DFT results

adsorbate-free buckled-dimer Si(100)-p(2×2) surface, one impact of a neutral 50 eV Ar atom, incident at 30° from the normal, on a line that passes 0.40 Å from Si 0.7 Å below the top and 1.33 Å from Si 1.4 Å below the top, slab at 0 K, at the moment of the greatest force on the projectile by r2SCAN molecular dynamics (remark: one trajectory, not a mean) -> force acting on the projectile 81.7 eV/Å, internuclear distance between the projectile and the closest Si atom 1.35 Å, Ek(projectile) 22.46 eV
OH/NH-terminated β-Si3N4(0001) (6.0 OH/nm², 6.0 NH/nm²), etch step (*N)2(*NH)SiF + HF(g) → (*N)(*NH)SiF2 + *NH (HF breaking the Si-N back bond (to *N)), periodic slab with a lateral area of 1.50 nm² by r2SCAN+rVV10 (remark: one edge is a state of the slab's back; the surface is metastable, as it has a lower form) -> energy of the highest occupied state of the initial slab, referenced to vacuum -6.56 eV, E_LUMO − E_vac of the slab before reaction -1.94 eV
the reaction CH3N(CH3)CH2C(CH3)O* → CH3N(CH3)CH2C(CH2)O* + H* on Cu(111) by RPBE//rev-vdW-DF2 -> saddle-point energy with respect to the gaseous reactant 1.74 eV
HNMe2 adsorbed on hydroxylated wurtzite ZnO(10-10), with 3.0 terminal OH, 3.0 bridging OH and 3.0 H2O per nm², adsorbed as the whole molecule, 0.75 per square nanometre by HSE06-D3//r2SCAN+rVV10 (remark: not checked against measurements) -> adsorption energy, defined as E(adsorbate/surface) − E(surface) − E(free adsorbate) -0.75 eV
α-quartz SiO2(0001) with 9.7 geminal silanols per nm², etch step (*O)2Si(OH)2 + HF(g) + H2O(g) → (*O)2SiF(OH) + H2O(g) + H2O(g) (HF replacing OH, with H2O as the proton's relay), 1.44 nm² cell by ωB97M-V//r2SCAN+rVV10 with a CCSD(T) cluster correction (remark: r2SCAN+rVV10 missed its lab check on barriers) -> intrinsic activation energy (relative to the adsorbed reactant) 0.88 eV, transition-state energy relative to the separated reactants -0.01 eV, reverse barrier from the adsorbed products 1.13 eV, Ea,overall (largest rise from any state to a later one, incl. desorption) 1.04 eV
neutral Pt atom interacting with a neutral Au atom in vacuum, lowest-energy electronic solution found, vs. two non-interacting atoms by scalar-relativistic r2SCAN (remark: not checked against measurements; lacks spin-orbit coupling, which matters here) -> interatomic potential energy U(r) at r = 1.2 Å 138.5 eV, interatomic potential energy U(r) at r = 1.3 Å 88.63 eV, interatomic potential energy U(r) at r = 1.4 Å 55.99 eV, interatomic potential energy U(r) at r = 1.5 Å 34.80 eV, interatomic potential energy U(r) at r = 1.6 Å 21.04 eV, interatomic potential energy U(r) at r = 1.8 Å 6.283 eV
clean Ru(0001) surface, bis(ethylcyclopentadienyl)ruthenium adsorbed on a full inhibitor layer of methanethiol (bound by MeSH → CH3S* + ½ H2; 6.3 per nm²), less one molecule per cell,, lateral cell area: 1.57 nm² by rev-vdW-DF2//r2SCAN+rVV10 (remark: not checked against measurements) -> molecular adsorption energy (negative if bound) -0.67 eV
Si-N bond breaking by aqueous NH4⁺/HF2⁻ etchant in the Si nitride model cluster Si(NH2)3-NH2, with 3 extra water molecules treated explicitly, 1 mol L⁻¹ preassembled etchant, via an associative pathway by LC-ωPBE-D3(BJ)/SMD//B3LYP-D4 (remark: this method missed its lab check) -> ΔG(separated reactants → product complex) at 25 °C -84.4 kJ mol⁻¹
bixbyite Y2O3, yttrium vacancy defect, charge +2, spin 3/2, on the Y site with 6 O at a mean 2.28 Å, about C2 symmetry, nucleus: Y with 6 O at 2.18 to 2.62 Å, 4.75 Å from the atom with the most spin, mean of 2 alike by PBEsol on HSE06 geometries (remark: the state is in doubt; the ground state is unsure; the isotropic part lacks core polarization) -> isotropic part of the ⁸⁹Y hyperfine tensor 0.51 MHz, axial component b of the ⁸⁹Y hyperfine tensor (where A∥ = a + 2b) -0.13 MHz
zinc telluride (ZnTe), hydrogen-on-tellurium substitution, chemical potentials referenced to the elemental phases by HSE06 hybrid DFT (remark: not checked against measurements) -> energy of defect formation with the Fermi level at the gap centre 2.99 eV, most stable charge state with the Fermi level at midgap 1 e, defect formation energy of the +1 charge state for EF at the valence band edge 1.83 eV, defect formation energy of the -1 charge state for EF at the valence band edge 4.69 eV, defect formation energy of the -2 charge state for EF at the valence band edge 6.65 eV
amorphous In-Ga oxide (In:Ga = 1:2), Ga atom (neighbours O at 1.84, 1.85, 1.86 and 1.88 Å; nearest metal Ga at 2.87 Å; 2.15 Å from the defect) at an O vacancy (charge +2; the missing O was bonded to 4 Ga; nearest metals Ga at 2.1 Å, Ga at 2.1 Å, Ga at 2.1 Å, Ga at 2.2 Å and Ga at 3.3 Å) by HSE06 on r2SCAN geometries (remark: such values missed their lab check; a learned potential made the glass; the sign means little, as η is near 1) -> ⁷¹Ga quadrupolar coupling constant C_Q -20.9 MHz, quadrupole asymmetry parameter η 0.91
HfO2 (T phase, P42/nmc symmetry), polar-phase (101) in-plane lattice, ε∥ = -2%, this phase in its lowest-energy epitaxial orientation by DFT-LDA (remark: the same calculation in r2SCAN+rVV10 missed its lab check) -> ΔE relative to the polar Pca2_1 film 69.4 meV per formula unit